an M-phase (P21/c) ZrO2 (110) film with 8 layers of metal ions and vacuum on both sides (each surface carrying 1 added HF per 39 Å²) was studied in r²SCAN+rVV10 (remark: not checked against measurements), where its bond length averaged over surface fluorine atoms attached to 1 cation equals 1.94 Å, its average net Bader charge of F with 1 cation neighbor at the surface equals -0.73 e, its mean bond distance from surface O to its 3 nearest-neighbor cations equals 2.10 Å, its average Bader charge of surface O_3c equals -1.30 e, its average M–OH bond length for surface OH coordinated to 2 cations equals 2.17 Å and its ⟨q_Bader⟩ of μ_2-OH at the surface equals -0.69 e.
an M-phase (P21/c) Hf0.5Zr0.5O2 (-111) film with 5 layers of metal ions and vacuum on both sides (Hf planes alternating with Zr planes, HF coverage: 4 per 44 Å² cell on each face) was studied in r²SCAN+rVV10 (remark: not checked against measurements; sensitive to the arrangement of H), where its mean bond length of F bound to 1 cation (at the face with the higher vacuum level) equals 2.06 Å, its mean Bader charge of F bound to 1 cation (at the face with the higher vacuum level) equals -0.78 e, its average bond length of 2-fold coordinated F at the surface with the higher vacuum level equals 2.19 Å, its mean atoms-in-molecules (AIM) charge per F atom bonded to 2 cations at the face whose vacuum level lies higher equals -0.77 e, its average bond length of 3-fold coordinated F at the surface with the higher vacuum level equals 2.21 Å and its mean atoms-in-molecules (AIM) charge per F atom bonded to 3 cations at the face whose vacuum level lies higher equals -0.78 e.